First-principles data

| crystal | symmetry | case | theory | remark | result |
|---|---|---|---|---|---|
| a shorted capacitor of polar (Pca21) ZrO2 (001) between Ti-ended TiN(111) electrodes | - | 8 cation planes thick, rock-salt TiN strained to fit the film, abrupt single-domain model, polarization counted from cubic fluorite, with 1/2 O removed for each outermost cation at its top interface, polarized toward the top interface | PBEsol on r2SCAN+rVV10 geometries | the same calculation in HSE06 missed its lab check; a band edge is near the Fermi level in r2SCAN+rVV10, so carriers may spill into the film; electrons in the film probably pin an interface's barrier | conduction-band offset from the electrode Fermi level (P away from the interface) 0.73 eV; φBn at the interface where P points from the film into the electrode 0.24 eV; hole SBH at the interface on the tail side of the polarization vector 3.13 eV; φBp at the interface where P points from the film into the electrode 3.63 eV |
| bare NiSi(010), in the setting Pnma, whose b is the shortest axis | - | Hf atom (bonded to 4 N, and to Si and Ni of the surface) of intact adsorbed Hf(NMe2)4, coverage 0.44 per nm² | RPBE ΔSCF on r2SCAN+rVV10 geometries | not checked against measurements; the thin slab distorts; the surface is metastable, as it has a lower form; partly dissociated, with a bond stretched by over 18%; less sure for a transition metal in a compound | ΔBE Hf 4f7/2 + φ (ref. Hf bonded to 4 N in gaseous Hf(NMe2)4, φ of the adsorbate-free surface) 0.27 eV |
| reaction Ni(CH2CHCH2)Cp(g) + 88/5 O3(g) → Ni(s) + 8 CO2(g) + 17/5 H2(g) + 88/5 O2(g) + 8/5 H2O(g) | - | - | ωB97M-V with measured sublimation enthalpies | this method missed its lab check | ΔrH(298 K) -72.15 eV |
| lutetium-doped ZrO2 in the polar Pca2_1 phase, Lu on 6.25% of cation sites with compensating V_O on 1.56% of O sites | - | (111) film at 0% biaxial strain, one quasi-random Zr30Lu2O63 cell, uniform polarization reversal through the tetragonal structure | DFT-PBEsol | the same calculation in r2SCAN+rVV10 missed its lab check; real films switch at far lower fields | intrinsic coercive field from max. dE/dP along the path, forward switching 7.9 MV/cm; ideal coercive field from the steepest point of the switching energy profile, backward 7.1 MV/cm |
| ordered Hf0.5Zr0.5O2 | Cmmm, no. 65 | Pd_Hf defect, in the growth that favours it most, with chemical potentials relative to the elements of -0.08 eV for Pd and -9.21 eV for Hf | r2SCAN with HSE06 band edges | the host itself is unstable; the chemical potentials are unsure; not checked against measurements | formation energy at the VBM for charge state 0 1.47 eV; formation energy at the VBM for charge state -1 3.84 eV; formation energy at the VBM for charge state -2 6.41 eV; formation energy at the VBM for charge state -3 10.42 eV; formation energy at the VBM for charge state -4 14.68 eV; formation energy (EF = Eg/2) 1.11 eV |
| monoclinic HfO2 | P21/c | Pb on Hf's site, charge +1, spin 1/2, about C1 symmetry, nucleus: O with 3 Hf at 2.04 to 2.16 Å, 2.66 Å from the atom with the most spin | hybrid DFT (HSE06) | - | principal component of A(¹⁷O) with the smallest absolute value 0.76 MHz; ¹⁷O principal hyperfine coupling constant (middle by magnitude) 0.96 MHz; principal component of A(¹⁷O) with the largest absolute value -34.3 MHz; core-polarization contribution to the ¹⁷O isotropic hyperfine coupling constant 9.87 MHz |
| PbF2 (bulk) | Fm-3m | etch reaction PbF2(s) + H2(g) → PbHF(g) + HF(g) | RPBE//r2SCAN+rVV10 | only r2SCAN+rVV10 has a lab check's verdict | energy of the overall reaction per atom removed 2.59 eV |
| C_Si near the nitrided SiO2/4H-SiC(11-20) interface | - | 0.9 Å into the 4H-SiC from interface 1 | DFT (r2SCAN) | one site in one model; shallow levels aren't counted | most stable charge state from the VBM to the CBM of 4H-SiC 0.00 e |
| wurtzite ZnO with lanthanum substituted on 12.5% of cation sites and a compensating cation-vacancy concentration of 6.25% of cation sites | - | stress-free, one quasi-random Zn39La6O48 cell, uniform polarization reversal through the layered hexagonal structure | DFT (r2SCAN) | not checked against measurements | ferroelectric switching barrier 148.3 meV per formula unit; energy difference between the reversed and initial states at fixed dopant positions 24.3 meV per formula unit; ½ΔP on switching, c-axis component 82.5 μC/cm2 |
| tetragonal TiSrO3 | I4/mcm, no. 140 | Cr_Ti defect, charge +1, spin 1/2, about C1 symmetry | hybrid DFT (HSE06) | some of the distortion may be the host's own | combined contribution of all chromium atoms to the net spin magnetisation 1.05 electrons; combined contribution of all oxygen atoms to the net spin magnetisation -0.06 electrons; combined contribution of all strontium atoms to the net spin magnetisation 0.00 electrons; combined contribution of all titanium atoms to the net spin magnetisation 0.01 electrons |
| V_O–N complex near the o-HfO2(100)/a-SiO2 interface | - | 0.7 Å into the orthorhombic HfO2 from interface 1 | HISS | one site in one model; a metastable level in HSE06; the defect moves or rebonds away from this site; a nearby site is lower; a lower state of another sort isn't counted; includes a wider rearrangement of the stack; its depth differs with its charge; the same calculation in HSE06 missed its lab check | defect charge transition energy (+5/+4) above the valence band edge of orthorhombic HfO2 2.55 eV |
| AlN | - | Ca_Al-B_Al associate, charge +1, spin 1, about C1 symmetry, nucleus: Ca with 5 N at 2.18 to 2.92 Å, part of the defect, 2.92 Å from the atom with the most spin | r2SCAN on HSE06 geometries | - | eQV_zz/h for ⁴³Ca -3.79 MHz; spin density integrated over the atom's Voronoi cell 0.046 electrons |
| amorphous mixed oxide of indium, gallium and zinc in the atomic proportions 1:3:6 | - | Ga atom (with a share of the trapped electrons; neighbours O at 1.86, 1.87 and 1.87 Å; nearest metal Zn at 2.61 Å; 1.63 Å from the defect) at an O vacancy (charge 0; the missing O was bonded to 1 Ga and 3 Zn; nearest metals Ga at 1.6 Å, Zn at 1.7 Å, Zn at 1.8 Å, Zn at 2.7 Å and Zn at 3.0 Å) | DFT (r2SCAN) | such values missed their lab check; a learned potential made the glass; the sign means little, as η is near 1 | quadrupole interaction constant C_Q of the ⁷¹Ga nucleus -5.7 MHz; asymmetry parameter η of the electric field gradient tensor 0.85 |
| the gas-phase dissociative electron attachment e⁻ + PtMe2(PMe3) → PtMe(PMe3) + CH3⁻ | - | - | PBE0-D3(BJ)//ωB97X-D3(BJ) | not checked against measurements | thermochemical threshold at 0 K 2.49 eV |
| complex of Cr_Mo and a nearby H adatom in unsupported monolayer 2H-MoTe2 | - | - | hybrid DFT (HSE06) | the same atoms are lower as another defect; a hybrid suits the metal reservoir poorly; a lower bound, as the guest's own compounds aren't counted; not checked against measurements | neutral defect formation energy under Mo-rich conditions (Cr referenced to bcc Cr, H to H2 gas) 1.77 eV; neutral defect formation energy under Te-rich conditions (Cr referenced to bcc Cr, H to H2 gas) 0.77 eV |
| atomistic model 2 of SiO2 on the (111) surface of silicon | - | O atom (bonded to 2 Si at 1.60 to 1.62 Å with an angle of 159°; 3.9 Å from the defect's centre; 1.9 Å into the amorphous SiO2 from the interface) at a Si dangling bond (backed by three Si, a centre of the Pb family) (charge -1; 0.6 Å into the Si from the interface) in a stack | HSE06 ΔSCF | atoms' shifts narrowly missed their lab check; one small model of the interface | O 1s binding energy shift relative to the average inside the defect-free amorphous SiO2 -0.96 eV |
| ZnGaInO4 | P2/m, no. 10 | W_In-N_O associate, Ga and Zn ordered in rows, charge +1, spin 1/2, on the In site with 6 O at a mean 2.19 Å and the O site with 1 Ga and 3 In at a mean 2.15 Å, about Cs symmetry, nucleus: O with 1 W at 2.02 Å, 1 Zn at 2.04 Å and 2 In at 2.22 to 2.23 Å, 2.02 Å from the atom with the most spin, mean of 2 alike | DD-PBE0 on HSE06 geometries | sensitive to the k-mesh; the sign means little, as η is near 1 | quadrupolar coupling constant χ of oxygen-17 -1.19 MHz |
| amorphous mixed oxide of indium, gallium and zinc in the atomic proportions 1:3:2 | - | Ga atom (bonded to 6 O; to 5 O without the defect; 2.44 Å from the defect) at interstitial H (charge -1; as a hydroxyl; nearest metals Zn at 2.4 Å, Ga at 2.4 Å, In at 2.7 Å, Zn at 2.8 Å and Zn at 2.8 Å) | DFT (r2SCAN) | such values missed their lab check; a learned potential made the glass; metals trap two of the electrons, and in HSE06 such forms are almost never as stable as charge +1; the sign means little, as η is near 1 | quadrupole interaction constant C_Q of the ⁷¹Ga nucleus 15.3 MHz; asymmetry parameter η of the electric field gradient tensor 0.93 |
| Si–N bond-breaking reaction of Si(NH2)F2-NHSiH3 (a cluster representing silicon nitride) with HF and HCl in water | - | 3 further explicit waters, etchant at 1 mol/L, its parts already together, associative path | LC-ωPBE-D3(BJ)/SMD//B3LYP-D4 | this method missed its lab check; in ωB97M-V/SMD it lies below a neighboring minimum, so is no barrier from that side | relative Gibbs energy of the third transition state (Si-O bond formation, 25 °C, separated reactants = 0) -45.7 kJ mol⁻¹ |
| reaction PtO(MeCp)* → PtO* + (MeCp)* on Pt(111) | - | - | harmonic transition-state theory on rev-vdW-DF2 | this method missed its lab check on barriers; the barrier may be far too high, as the path may not begin at the reactant's lowest pose | log10(k_rev/s⁻¹) at 300 °C, per site at unit coverages 5.0 |
| bcc W Σ13 (510)[001] symmetric tilt grain boundary containing H | - | one solute atom per 0.77 nm² | RPBE | only its sign in r2SCAN was checked against measurements | change in Griffith work of interfacial separation per solute atom (Rice-Wang, negative if embrittling), solute at the energetically preferred site on either fracture surface -0.63 eV |
| amorphous oxide of Ga and Zn in the atomic ratio 1:5 | - | O atom (bonded to 4 Zn; 2.86 Å from the defect) at an O vacancy with one H 2.6 Å away (charge -1; as H on metal; the missing O was bonded to 1 Ga and 2 Zn; the metals nearest to the vacant site are Zn at 1.4 Å, Zn at 1.5 Å, Zn at 1.8 Å, Ga at 2.5 Å and Zn at 2.9 Å) | HSE06 on r2SCAN geometries | such values missed their lab check; a learned potential made the glass; it may ionize in a larger cell; metals trap two of the electrons, and in HSE06 such forms are almost never as stable as charge +1 | ¹⁷O NMR quadrupolar coupling parameter C_Q -2.52 MHz |
| Al2Pt | Fm-3m, no. 225 | Si_Pt defect, rich limits set by the pure elements or spontaneous vacancies, ignoring other compounds | RPBE on r2SCAN geometries | not checked against measurements | defect formation energy of dissolved Si, Pt-rich chemical potentials, bulk Si reference 1.98 eV; defect formation energy of dissolved Si, Al-rich chemical potentials, bulk Si reference -0.66 eV |
| hexagonal La2O3 | - | Al_La defect | hybrid DFT (HSE06) | r2SCAN misplaces the host's 4f levels; the host's gap may be too narrow | (−/0) thermodynamic transition level above the valence band edge 4.81 eV; (−/0) thermodynamic transition level below the conduction band edge 0.43 eV |
| ZnTe | - | V_Te-V_Te associate, in its lowest form at each charge | hybrid DFT (HSE06) | the pair may not be bound; not checked against measurements | ΔV_rel (q = +4, EF = EV) 72.0 Å3; relaxation volume at charge +4, Fermi level at the bottom of the conduction band 142.1 Å3; biaxial strain coefficient of the defect formation energy ((001) plane, tensile positive), lowest value over all orientations, charge state +4, Fermi energy at the valence-band edge -202 meV/%; max. slope of formation energy vs. (001) biaxial tensile strain across orientational variants of the defect, q = +4, EF = VBM -192 meV/%; rate of change of the formation energy with uniaxial-stress tensile strain along [110], q = +4, Fermi energy at the valence band edge, lowest value over orientations -100 meV/%; formation energy change per unit tensile strain under [110] uniaxial stress, highest value over orientations, q = +4, EF at the valence band maximum -88 meV/% |
| low-cristobalite SiO2(101) carrying 4.9 single (Q³) SiOH groups per 100 Å² | - | reaction O-SiHCl2* + OH → O-SiCl2* + H2O (hydrogen abstraction by a radical; following O-H* + SiHCl3 → O-SiHCl2* + HCl; the grafted Si is bonded to one O of the surface), 1.63 nm² cell | HSE06-D3(BJ)//r2SCAN+rVV10 with a CCSD(T) cluster correction | not checked against measurements | net energy change from isolated reactants to isolated products -1.10 eV; energy of the adsorbed products relative to the separated reactants, prior to desorption -1.38 eV; desorption energy of the gas-phase product 0.28 eV |
| an NbOI2-type monolayer of NbOBr2 | - | at +2% strain along the metal-oxygen chain axis with the other axis held, uniform polarization reversal at fixed lattice | HSE06 on r2SCAN+rVV10 geometries | not checked against measurements; not at this method's own saddle | switching barrier 118.19 meV per 8-atom cell |
| TiC | Fm-3m | Os migration by the vacancy mechanism, on C's site, paired with a vacancy of C | DFT (r2SCAN) | not checked against measurements; an upper bound; activation energies built on it missed their lab check | Em (3D) 2.02 eV; maximum saddle-point energy of the dopant-moving jumps, with the lowest dopant–vacancy pair as zero 0.89 eV |
| the reaction CH3CH2OH* → CH3CH2O* + H* on Rh(111) precovered with 1.3 hfac per nm² | - | 1.57 nm² cell, hfac: hexafluoroacetylacetonate | optB88-vdW//rev-vdW-DF2 | the same calculation in rev-vdW-DF2 missed its lab check on clean surfaces' barriers; any barrier to entering the layer is left out | apparent activation barrier, referenced to the gas-phase reactant -0.15 eV |
| bixbyite Sc2O3 | - | Ta_i defect | hybrid DFT (HSE06) | a lower state may be missing; an unsure finite-size correction; this method missed its lab check on levels | luminescence band width at room temperature for capture of an electron by the defect with charge +5 0.68 eV |
| WC | P-6m2, no. 187 | S_i defect, most stable site, S takes a site of C and pushes that atom out, S next to 6 W and 9 C, host C displaced off the lattice sites | DFT (r2SCAN) | - | S vibrational energy ħω (lowest of three modes, frozen host lattice) 57 meV; energy quantum of the second-highest of the three localised sulfur vibrations with the host held fixed 59 meV; highest vibrational mode energy ħω of S (host atoms fixed) 60 meV |
| chlorine-passivated Si(100)-2×1 surface with one chlorine atom on each dimer atom | - | etch step Cl2(g) → Cl (held as an anion, near the surface but with no covalent bond to it) + Cl (on the site's own Si and its neighbour Ge), with the surface's Si-Ge parted (the first reaction of Cl2 near the Si-Ge back bond of (*Ge)2(*GeCl)SiCl; Ge in place of three of the site's Si neighbours), 1.18 nm² cell | transition-state theory on HSE06-D3(BJ)//r2SCAN+rVV10 | r2SCAN+rVV10 missed its lab check on barriers; another bond may react more easily | log10 of the forward rate per vacant site (s⁻¹) from the gas at a reactant partial pressure of 1 Torr and 25 °C -7.8; log10 of the forward rate per vacant site (s⁻¹) from the gas at a reactant partial pressure of 1 Torr and 250 °C -3.4; log10 of the forward rate per vacant site (s⁻¹) from the gas at a reactant partial pressure of 1 Torr and 600 °C -0.9; common logarithm of the rate coefficient in s⁻¹ for crossing the barrier from the adsorbed state at 25 °C -1.1; common logarithm of the rate coefficient in s⁻¹ for crossing the barrier from the adsorbed state at 250 °C 4.4 |